{"formula": "CH3 adsorbed on Ir(111) precovered with 7.8 Cl per nm²", "case": "1.03 nm² cell", "xc": "RPBE//rev-vdW-DF2", "remark": "the same calculation in rev-vdW-DF2 missed its lab check on clean surfaces; the layer rearranges into a higher form than its reference, and a lower one may exist; the search may have missed a lower arrangement of the layer", "adsorption energy (negative if bound) [eV]": -0.91, "change in adsorption energy from the clean surface (positive if weaker) [eV]": 0.78}
{"formula": "otherwise bare InAs(110) slab with adsorbed GaMe3", "case": "molecularly adsorbed at 0.64 per nm²", "xc": "HSE06-D3//r2SCAN+rVV10", "remark": "the same calculation in r2SCAN+rVV10 missed its lab check", "adsorption energy (negative if bound) [eV]": -1.21}
{"formula": "Ta(NMe2)5 adsorbed on hydroxylated wurtzite ZnO(0001), with 5.6 bridging OH per nm²", "case": "molecularly adsorbed at 0.92 per nm²", "xc": "ωB97M-V//r2SCAN+rVV10", "remark": "not checked against measurements; the slab has an unscreened polarization field; a bond of the surface opens", "adsorption energy (negative if bound) [eV]": -2.24}
{"formula": "adsorbed Al(CH3)3 on Al-terminated RuAl(100) carrying 14.9 pre-adsorbed F per nm²", "case": "slab area 1.07 × 10⁻¹⁴ cm² per cell", "xc": "rev-vdW-DF2", "remark": "this method missed its lab check on clean surfaces; the surface itself rearranges", "adsorption energy (negative if bound) [eV]": -0.78}
{"formula": "HNMe2 adsorbed on Ge(111), with one H on each top Ge atom", "case": "molecularly adsorbed at 0.80 per nm²", "xc": "r2SCAN+rVV10", "remark": "not checked against measurements", "adsorption energy (negative if bound) [eV]": -0.28}
{"formula": "OH adsorbed on bare IrO2(110)", "case": "coverage 0.83 per nm², intact", "xc": "vdW-DF2", "remark": "the same calculation in r2SCAN+rVV10 missed its lab check; the thin slab distorts", "adsorption energy (negative if bound) [eV]": -3.06}
{"formula": "Ru(hfac)2(CO)2 adsorbed on Ru(0001) precovered with 12.6 Si per nm²", "case": "1.59 nm² cell, hfac: hexafluoroacetylacetonate", "xc": "r2SCAN+rVV10//rev-vdW-DF2", "remark": "the same calculation in rev-vdW-DF2 missed its lab check on clean surfaces; an adsorbed state may be short-lived; the layer has a lower arrangement that the search missed; the search may have missed a lower arrangement of the layer", "adsorption energy (negative if bound) [eV]": -1.49}
{"formula": "SiCl3I adsorbed on Si/Ti-terminated Ti5Si3(0001)", "xc": "optB88-vdW//rev-vdW-DF2", "remark": "the same calculation in rev-vdW-DF2 missed its lab check; the program warned about an electronic state", "adsorption energy (negative if bound) [eV]": -2.61, "formation energy (against HCl(g), SiH4(g), HI(g) and H2(g)) [eV]": -5.70}
{"formula": "AlH2(Me-amd) adsorbed on Al/Cu-terminated η2-CuAl(001) (axes b < c < a)", "case": "Me-amd: N,N'-dimethylacetamidinate", "xc": "r2SCAN+rVV10//rev-vdW-DF2", "remark": "the same calculation in rev-vdW-DF2 missed its lab check", "adsorption energy (negative if bound) [eV]": -2.55, "formation energy (against Al(s), CH4(g), NH3(g) and H2(g)) [eV]": 2.20}
{"formula": "adsorbed SiH4 on Si-terminated NiSi2(111) carrying 13.0 pre-adsorbed Ni per nm²", "case": "slab area 1.15 × 10⁻¹⁴ cm² per cell", "xc": "rev-vdW-DF2", "remark": "this method missed its lab check on clean surfaces", "adsorption energy (negative if bound) [eV]": -1.53}
{"formula": "Al(CH3)3 on the Al/Sc-terminated (111) surface of Al3Sc at an initial CH3 coverage of 8.6 nm⁻²", "case": "slab area 1.16 × 10⁻¹⁴ cm² per cell", "xc": "rev-vdW-DF2", "remark": "this method missed its lab check on clean surfaces", "adsorption energy (negative if bound) [eV]": -0.61}
{"formula": "CO2 on the Al/Co-terminated (110) surface of CoAl at an initial CO coverage of 6.6 nm⁻²", "case": "slab area 0.91 × 10⁻¹⁴ cm² per cell", "xc": "RPBE//rev-vdW-DF2", "remark": "the same calculation in rev-vdW-DF2 missed its lab check on clean surfaces; the layer rearranges into a higher form than its reference, and a lower one may exist", "adsorption energy (negative if bound) [eV]": 0.47, "change in adsorption energy from the clean surface (positive if weaker) [eV]": 0.46}